DFT results

gaseous GeOF, name: fluorooxogermanium by binary-encounter-Bethe (BEB) theory on Hartree-Fock orbitals with an ωB97M-V threshold (remark: its ionization threshold is unsure) => maximum total electron ionization cross section σ$_{max}$ 4.86 Å²
gaseous Zn(OAc), name: (acetato)zinc by binary-encounter-Bethe (BEB) theory on Hartree-Fock orbitals with an ωB97M-V threshold (remark: not checked against measurements) => maximum total electron ionization cross section σ$_{max}$ 9.57 Å², peak position of the electron-impact ionization cross section 90 eV
gaseous GeCl2(OH2), name: aquadichlorogermanium by binary-encounter-Bethe (BEB) theory on Hartree-Fock orbitals with an ωB97M-V threshold (remark: not checked against measurements) => maximum total electron ionization cross section σ$_{max}$ 11.8 Å², peak position of the electron-impact ionization cross section 70 eV
gaseous Si2H5, name: disilanyl radical by binary-encounter-Bethe (BEB) theory on Hartree-Fock orbitals with an ωB97M-V threshold (remark: not checked against measurements) => maximum total electron ionization cross section σ$_{max}$ 8.91 Å², peak position of the electron-impact ionization cross section 57 eV
gaseous Sn(NEtMe)3, name: tris(ethylmethylamido)tin by binary-encounter-Bethe (BEB) theory on Hartree-Fock orbitals with an ωB97M-V threshold (remark: not checked against measurements) => maximum total electron ionization cross section σ$_{max}$ 34.7 Å², peak position of the electron-impact ionization cross section 74 eV
gaseous WCl2, name: tungsten dichloride by binary-encounter-Bethe (BEB) theory on Hartree-Fock orbitals with an ωB97M-V threshold (remark: not checked against measurements; Hartree-Fock's electronic state may differ from DFT's; a ground state's spin is unsure) => maximum total electron ionization cross section σ$_{max}$ 11.3 Å², peak position of the electron-impact ionization cross section 68 eV
gaseous PH2F, name: fluorophosphine by binary-encounter-Bethe (BEB) theory on Hartree-Fock orbitals with an ωB97M-V threshold (remark: not checked against measurements) => maximum total electron ionization cross section σ$_{max}$ 4.77 Å², peak position of the electron-impact ionization cross section 80 eV
gaseous TaCl2I, name: dichloroiodotantalum by binary-encounter-Bethe (BEB) theory on Hartree-Fock orbitals with an ωB97M-V threshold (remark: not checked against measurements; Hartree-Fock's electronic state may differ from DFT's; a ground state's spin is unsure) => maximum total electron ionization cross section σ$_{max}$ 15.4 Å², peak position of the electron-impact ionization cross section 64 eV
gaseous CoOF, name: fluorooxocobalt by binary-encounter-Bethe (BEB) theory on Hartree-Fock orbitals with an ωB97M-V threshold (remark: not checked against measurements; its ionization threshold is unsure; Hartree-Fock's electronic state may differ from DFT's) => maximum total electron ionization cross section σ$_{max}$ 5.04 Å², peak position of the electron-impact ionization cross section 120 eV
gaseous BrCl, name: bromine monochloride by binary-encounter-Bethe (BEB) theory on Hartree-Fock orbitals with an ωB97M-V threshold (remark: not checked against measurements) => maximum total electron ionization cross section σ$_{max}$ 7.17 Å², peak position of the electron-impact ionization cross section 66 eV
gaseous GeBr3I, name: tribromoiodogermane by binary-encounter-Bethe (BEB) theory on Hartree-Fock orbitals with an ωB97M-V threshold (remark: not checked against measurements) => maximum total electron ionization cross section σ$_{max}$ 19.3 Å², peak position of the electron-impact ionization cross section 60 eV
gaseous Ti(OtBu)3, name: tris(tert-butoxo)titanium by binary-encounter-Bethe (BEB) theory on Hartree-Fock orbitals with an ωB97M-V threshold (remark: not checked against measurements; Hartree-Fock's electronic state may differ from DFT's) => maximum total electron ionization cross section σ$_{max}$ 38.6 Å², peak position of the electron-impact ionization cross section 80 eV
gaseous IrO2F, name: fluorodioxoiridium by binary-encounter-Bethe (BEB) theory on Hartree-Fock orbitals with an ωB97M-V threshold (remark: not checked against measurements; its ionization threshold is unsure; Hartree-Fock's electronic state may differ from DFT's) => maximum total electron ionization cross section σ$_{max}$ 7.63 Å², peak position of the electron-impact ionization cross section 104 eV
gaseous Ti(OH)4, name: tetrahydroxotitanium by binary-encounter-Bethe (BEB) theory on Hartree-Fock orbitals with an ωB97M-V threshold (remark: not checked against measurements; Hartree-Fock's electronic state may differ from DFT's) => maximum total electron ionization cross section σ$_{max}$ 10.4 Å², peak position of the electron-impact ionization cross section 96 eV
gaseous AlHCl2, name: dichlorohydridoaluminium by binary-encounter-Bethe (BEB) theory on Hartree-Fock orbitals with an ωB97M-V threshold (remark: not checked against measurements) => maximum total electron ionization cross section σ$_{max}$ 9.34 Å², peak position of the electron-impact ionization cross section 66 eV
gaseous InMe(OSiH3), name: methyl(siloxo)indium by binary-encounter-Bethe (BEB) theory on Hartree-Fock orbitals with an ωB97M-V threshold (remark: not checked against measurements) => maximum total electron ionization cross section σ$_{max}$ 12.4 Å², peak position of the electron-impact ionization cross section 75 eV
gaseous CBrI, name: bromoiodomethylene by binary-encounter-Bethe (BEB) theory on Hartree-Fock orbitals with an ωB97M-V threshold (remark: not checked against measurements) => maximum total electron ionization cross section σ$_{max}$ 10.8 Å², peak position of the electron-impact ionization cross section 60 eV
gaseous IrI3, name: iridium triiodide by binary-encounter-Bethe (BEB) theory on Hartree-Fock orbitals with an ωB97M-V threshold (remark: not checked against measurements; its ionization threshold is unsure; Hartree-Fock's electronic state may differ from DFT's; a ground state's spin is unsure) => maximum total electron ionization cross section σ$_{max}$ 21.0 Å², peak position of the electron-impact ionization cross section 58 eV
gaseous RuF4, name: ruthenium tetrafluoride by binary-encounter-Bethe (BEB) theory on Hartree-Fock orbitals with an ωB97M-V threshold (remark: not checked against measurements; Hartree-Fock's electronic state may differ from DFT's) => maximum total electron ionization cross section σ$_{max}$ 7.64 Å², peak position of the electron-impact ionization cross section 122 eV
gaseous InHF2, name: difluorohydridoindium by binary-encounter-Bethe (BEB) theory on Hartree-Fock orbitals with an ωB97M-V threshold (remark: not checked against measurements) => maximum total electron ionization cross section σ$_{max}$ 5.87 Å², peak position of the electron-impact ionization cross section 113 eV
gaseous SbCl3(PH3), name: trichloro(phosphine)antimony by binary-encounter-Bethe (BEB) theory on Hartree-Fock orbitals with an ωB97M-V threshold (remark: not checked against measurements) => maximum total electron ionization cross section σ$_{max}$ 17.9 Å², peak position of the electron-impact ionization cross section 66 eV
gaseous Pd(PF3), name: (trifluorophosphine)palladium by binary-encounter-Bethe (BEB) theory on Hartree-Fock orbitals with an ωB97M-V threshold (remark: not checked against measurements; Hartree-Fock's electronic state may differ from DFT's) => maximum total electron ionization cross section σ$_{max}$ 11.0 Å², peak position of the electron-impact ionization cross section 98 eV
gaseous TaI, name: tantalum monoiodide by binary-encounter-Bethe (BEB) theory on Hartree-Fock orbitals with an ωB97M-V threshold (remark: not checked against measurements; Hartree-Fock's electronic state may differ from DFT's; a ground state's spin is unsure) => maximum total electron ionization cross section σ$_{max}$ 11.8 Å², peak position of the electron-impact ionization cross section 52 eV
gaseous TiF4(PH3), name: tetrafluoro(phosphine)titanium by binary-encounter-Bethe (BEB) theory on Hartree-Fock orbitals with an ωB97M-V threshold (remark: not checked against measurements; Hartree-Fock's electronic state may differ from DFT's) => maximum total electron ionization cross section σ$_{max}$ 10.2 Å², peak position of the electron-impact ionization cross section 102 eV